DFT results

crystal; space group; method; computed E_gap [eV]
PbSrSn2O6; I-42m; HSE06@PBE; 2.42